First-principles data

| compound | symmetry | system | method | result |
|---|---|---|---|---|
| rhombohedral Zr3HfCa4S12 | R3, no. 146 | P(S) defect | the study of a defect (r2SCAN, against HSE06's band edges) | E_form (mid-gap Fermi level, growth conditions favoring the defect) 1.85 eV |
| monoclinic Ta2ZrO7 | Cm, no. 8 | H(i) defect | the study of a defect (r2SCAN, against HSE06's band edges) | E_form (mid-gap Fermi level, growth conditions favoring the defect) 0.09 eV |
| orthorhombic SrO2 | Immm, no. 71 | Rb(Sr) defect | the study of a defect (r2SCAN, against HSE06's band edges, with one trapped carrier's self-interaction removed) | E_form (mid-gap Fermi level, growth conditions favoring the defect) -0.25 eV |
| orthorhombic MoWS4 | Pnma, no. 62 | H(i) defect | the study of a defect (r2SCAN+rVV10, against HSE06's band edges) | E_form (mid-gap Fermi level, growth conditions favoring the defect) 2.17 eV |
| orthorhombic Sc2YSbO7 | Cmcm, no. 63 | O(i) defect | the study of a defect (r2SCAN, against HSE06's band edges) | E_form (mid-gap Fermi level, growth conditions favoring the defect) 1.31 eV; interstitial E_f at EF = Eg/2 (elemental chemical potential) 0.21 eV |
| orthorhombic MgSiO3 | Pbcn, no. 60 | N(O) defect | the study of a defect (r2SCAN, against HSE06's band edges) | E_form (mid-gap Fermi level, growth conditions favoring the defect) 1.66 eV |
| triclinic GaCd5Li7Ge3O16 | P1, no. 1 | v(Li) defect | the study of a defect (r2SCAN, against HSE06's band edges, with one trapped carrier's self-interaction removed) | E_form (mid-gap Fermi level, growth conditions favoring the defect) 1.82 eV |
| hexagonal SmCsS2 | P63/mmc, no. 194 | P(S) defect | the study of a defect (r2SCAN+rVV10, against HSE06's band edges) | E_form (mid-gap Fermi level, growth conditions favoring the defect) 1.51 eV |